First-principles data

crystal	space group	system	method	remark	result
MnFeSi2O6	C2/c	at T = 300 K	r2SCAN+U	-	median group velocity of heat-carrying phonons along the direction of lowest thermal conductivity 2.1 km s⁻¹; median heat-carrier lifetime in the least thermally conductive direction 4.7 ps
InGeO3	C2/c	-	HSE	-	electronic contribution to the dielectric constant 4.11; refr. index 2.03; birefringence δ 0.052; normal-incidence reflectance below the band gap 0.115; electronic dipole polarizability 8.38 Å³ per formula unit
zircon-type NbBO4	-	electrons	r2SCAN + SOC	-	maximum power factor divided by relaxation time at 300 K 17 ×10¹⁰ W/(m K² s); maximum power factor divided by relaxation time at 600 K 32 ×10¹⁰ W/(m K² s); maximum power factor divided by relaxation time at 900 K 37 ×10¹⁰ W/(m K² s)
MgMn2Ge4O12	C2	-	r2SCAN+U and HSE06	-	strongest infrared line wavenumber 713 1/cm; I_IR of the strongest band 1834 km/mol; ΣI_IR 14237 km/mol; wavenumber of the highest-lying longitudinal polar phonon 963 1/cm
Ga2Se2S	Cc	-	r²SCAN	signs depend on the cell's orientation	piezoelectric coefficient d11 3.7 pC/N; piezoelectric coefficient d12 -0.2 pC/N; piezoelectric coefficient d13 -0.9 pC/N; piezoelectric coefficient d15 3.6 pC/N; piezoelectric coefficient d24 4.4 pC/N; piezoelectric coefficient d26 2.6 pC/N
LiV2O5	Cmc21	-	r2SCAN+U	-	E_f -2.41 eV/atom
silver aluminum selenide (AgAlSe2)	P-4m2	at T = 300 K	r2SCAN+rVV10	-	third-order force as a percentage of the second-order force for classical thermal displacements 21; percentage contribution of four-phonon processes to the scattering of heat-carrying phonons 29; Wigner coherence term as a percentage of total κ_L 9
SrPdP2O7	Imma	-	r²SCAN	has imaginary modes	electronic contribution to the dielectric constant 3.20; refr. index 1.79; birefringence δ 0.063; normal-incidence reflectance below the band gap 0.080; electronic dipole polarizability 15.1 Å³ per formula unit; wavenumber of the highest-lying longitudinal polar phonon 1262 1/cm
Sr(VO)2(PO4)2	Fdd2	at T = 600 K	r2SCAN+U	-	upper cut-off frequency enclosing 50% of the integrated spectral thermal conductivity κ(ω) for 100 nm grains 79 1/cm; upper cut-off frequency enclosing 90% of the integrated spectral thermal conductivity κ(ω) for 100 nm grains 832 1/cm
bismuth pentafluoride (BiF5)	I4/m	-	r2SCAN and r2SCAN+rVV10	-	electronic contribution to the dielectric constant 2.61; ε_ionic 4.62; refr. index 1.61; birefringence δ 0.014; normal-incidence reflectance below the band gap 0.055; electronic dipole polarizability 7.02 Å³ per formula unit
ZrTaC2	R-3m	-	PBEsol + SOC	-	energy below which phonons contribute half of the electrical resistivity at 77 K 17 meV
Rb2AgHg2Cl8	C2/m	-	r2SCAN+rVV10	without LO-TO splitting	highest Γ-point phonon frequency 343 1/cm
orthorhombic gallium(III) selenide	-	at T = 300 K	r2SCAN+rVV10	-	upper cut-off frequency enclosing 50% of the integrated spectral thermal conductivity κ(ω) for 100 nm grains 59 1/cm; upper cut-off frequency enclosing 90% of the integrated spectral thermal conductivity κ(ω) for 100 nm grains 103 1/cm
CuPtPS2	Cmc21	at T = 600 K	r²SCAN	-	median phonon mean free path for heat conduction 60 nm; median group speed of heat-conducting phonon modes 2.7 km s⁻¹; median phonon scattering time for heat-carrying modes 19 ps
Sc3GaO6	Cmc21	-	r²SCAN	signs depend on the cell's orientation	r33 (electronic contribution) 0.57 pm/V; r23 (electronic contribution) -0.26 pm/V; r13 (electronic contribution) -0.35 pm/V; r51 (electronic contribution) -0.34 pm/V; r42 (electronic contribution) -0.25 pm/V
CoInCrS3	P21/m	-	r²SCAN	-	mean vibrational wavenumber of the Co sublattice 188 1/cm; mean vibrational wavenumber of the In sublattice 45 1/cm; mean vibrational wavenumber of the Cr sublattice 214 1/cm; mean vibrational wavenumber of the S sublattice 246 1/cm